Formula	Space group	Case	Functional	Remark	Result
the gas-phase protolysis WBr3Cl2 + HCl → WBr2Cl3 + HBr	-	-	PBE0-D3(BJ)//ωB97X-D3(BJ)	the same calculation in ωB97M-V missed its lab check on transition metals' reaction enthalpies; strong spin-orbit coupling is left out	ΔH of reaction at 298 K 3.8 kJ mol⁻¹
GaF3(01-12) carrying one additional GaF3 formula unit	-	reaction Ga* + 3 F* + 2 CH3OH(g) → GaF(OCH3)2(g) + 2 HF(g) at the added Ga atom (originally bonded to 6 F), 2.01 nm² cell	RPBE//r²SCAN+rVV10	r2SCAN+rVV10 missed its lab check on which materials etch	overall reaction energy, normalised to the number of atoms removed 1.52 eV
zirconium nitride (ZrN)	Fm-3m	Mo substituting for Zr at the cation-centred (111) coherent twin boundary	RPBE on r²SCAN geometries	not checked against measurements; the reference site may not be converged	segregation energy at the site closest to the fault plane (negative = bound) 0.239 eV; segregation energy at the lowest-energy site near the fault (negative = bound) 0.041 eV
free-standing (101) slab of tetragonal (P42/nmc) Hf0.5Zr0.5O2 with 5 cation layers	-	indexed on a 3.6 × 3.6 × 5.2 Å cell, Hf and Zr in alternate planes, with 6 H2O taken up on each face per 45 Å² cell	PBEsol on r²SCAN+rVV10 geometries	the same calculation in r2SCAN+rVV10 missed its lab check; the bare film is only metastable	ΔE_ads per H2O vs. the bare slab (exothermic if negative) -0.999 eV
reaction Al(dmap)(CH3)* → Al(dmap)* + CH3* on Al-terminated NiAl(100)	-	dmap: 1-dimethylamino-2-propoxide	r²SCAN+rVV10//rev-vdW-DF2	this method puts whole depositions too far uphill	reaction energy relative to isolated adsorbed species, without coadsorbate interactions -0.49 eV
β-Ga2O3, clean (010) surface	-	ordered monolayer of the alcohol C12H26O (R-OH → RO* + H*, R = dodecyl, H* on a surface anion)	rev-vdW-DF2	this kind of calculation missed its lab check; at one density or more, includes a rearrangement of the surface	SAM packing density with the lowest energy per adsorbate (1.46 vs 2.91 vs 4.37) 1.46 molecules/nm²
a free-standing (100) film of 6 cation layers cut from non-polar orthorhombic (Pbcn) HfO2	-	indexed on a 4.9 × 5.7 × 5.2 Å cell, at -1.5% biaxial strain, bare	r²SCAN+rVV10	not checked against measurements; it may have no barrier to the lower form; only metastable	diagonal component of the surface stress tensor along the 5.13 Å cell edge (tension positive) -3.16 N/m; surface stress component perpendicular to the 5.13 Å axis (positive in tension) 0.12 N/m; absolute value of the shear surface stress τ_xy with x parallel to the 5.13 Å lattice vector 0.00 N/m
substitutional Mo on the Al site at the Σ5 (310)[001] symmetric tilt grain boundary in L1₂-ordered Al3Sc	-	substituting for Al 1.2 Å from the boundary plane, one solute atom per 1.06 nm²	DFT-r2SCAN	not checked against measurements	ΔE_seg from a substitutional site in bulk Al3Sc (negative = attractive) -0.72 eV